Calculated properties

Ti6PtIn in #200 | HSE06 (remark: doubtful: it includes the strain energy of another functional's geometry) | E_f: -0.4 eV per atom
AlBP2 in #115 | PBEsol (remark: without LO-TO splitting) | maximum zone-center phonon frequency (no LO-TO splitting): 694 cm^-1
Ta2V3Ni in #166 | PBEsol (remark: without LO-TO splitting) | maximum zone-center phonon frequency (no LO-TO splitting): 369 cm^-1
CdZnS2 in #160, uniaxially strained by -0.8% along [0001] | PBEsol | volume per atom: 22 Å3/atom